DFT results

With PBEsol, we obtain for Ti6Nb3NiPd2 (space group Cmmm) (remark: doubtful: it relaxed to a cell whose proportions differ from the given one's by over 8%) a heat of formation of -0.28 eV per atom.